DFT results

DFT-PBEsol gives a neutral B interstitial in Nb2C (Pnma) (24-atom cell) a maximum change in position of a host atom of 0.077 angstrom. r2SCAN+D3(BJ)-ATM gives GaAlNP (Pmm2) a density of states within about 0.4 eV of the Fermi energy of 0.030 states/eV per atom. DFT-PBE predicts that Na$_{\mathrm{Li}}$ in monoclinic lithium silver chloride LiAgCl$_{2}$ (#12) (1 out of 8) has a substitution energy of -0.04 eV. PBE0@PBE predicts that the (001) surface plane of monoclinic Ir$_{2}$SbAsS$_{2}$ (#4) (11.8 Å slab) has an IP of 5.77 eV.